Computed values

Selenium replacing iodine (Se$_{\mathrm{I}}$) in CsH$_{2}$SI (P2$_{1}$/m) (1/6 substitution) was studied in DFT (r2SCAN), where its net spin moment of the cell equals 1 μB and its largest spin moment on one atom equals 0.510 μB.

A neutral interstitial copper atom (Cu$_{\mathrm{i}}$) in ordered In$_{0.125}$Ga$_{0.625}$Al$_{0.25}$N (P3m1) (48-atom host supercell) was studied in DFT (r2SCAN) (remark: doubtful), where its net spin moment of the cell equals 0.125 μB and its largest spin moment on one atom equals 0.011 μB.

Chromium replacing germanium (Cr$_{\mathrm{Ge}}$) in monoclinic In$_{2}$Ge$_{2}$O$_{7}$ (1/8 substitution) was studied in DFT-PBEsol, where its net spin moment of the cell equals 2 μB and its largest spin moment on one atom equals 1.545 μB.

Within DFT (r2SCAN), C substituting for O (site 1 of 3) in Ba5Co5O14 (P-3m1) (1 in 14) is found to have a net spin moment of the cell of 11 μB and a largest spin moment on one atom of 2.913 μB.

Copper replacing silicon (Cu$_{\mathrm{Si}}$) (site 5 of 5) in SiC (P3m1) (1/35 substitution) was studied in DFT (LDA), where its net spin moment of the cell equals 2.999 μB and its largest spin moment on one atom equals 0.614 μB.

Carbon replacing nitrogen (C$_{\mathrm{N}}$) (site 1 of 8) in ordered In$_{0.25}$Ga$_{0.375}$Al$_{0.375}$N (R3m) (3.12% C-doped) was studied in AM05 (remark: doubtful), where its net spin moment of the cell equals 0.369 μB and its largest spin moment on one atom equals 0.142 μB.

Tellurium replacing iodine (Te$_{\mathrm{I}}$) in ordered NaBr$_{0.25}$I$_{0.75}$ (Pm$\bar{3}$m) (1/12 substitution) was studied in MGGAC, where its net spin moment of the cell equals 0.994 μB and its largest spin moment on one atom equals 0.439 μB.

Ru substituting for Mn in Rb2NaMnO4 (P21/m) (1 in 4) was studied in DFT (r2SCAN), where its net spin moment of the cell equals 7 μB and its largest spin moment on one atom equals 1.550 μB.

Within r2SCAN+rVV10, Zn substituting for Si in Ba3SiO5 (I4/mcm) (1 in 4) is found to have a net spin moment of the cell of 2 μB and a largest spin moment on one atom of 0.242 μB.

Fe substituting for Cu in SrCu2O2 (I41/amd) (1 in 12) was studied in GAM, where its net spin moment of the cell equals 3 μB and its largest spin moment on one atom equals 2.988 μB.

A neutral nitrogen vacancy (V$_{\mathrm{N}}$) (next to 3 In and 1 Sc) in AlIn$_{4}$ScN$_{6}$ (C2) (36-atom host supercell) was studied in MS1 (remark: doubtful: the moment doesn't fit the electron count, so bands are partly filled on this k-mesh), where its net spin moment of the cell equals 0.805 μB and its largest spin moment on one atom equals 0.116 μB.

Within DFT (r2SCAN), Cr substituting for Fe in BaLa2FeS5 (I4/mcm) (1 in 4) is found to have a net spin moment of the cell of 16 μB and a largest spin moment on one atom of 3.355 μB.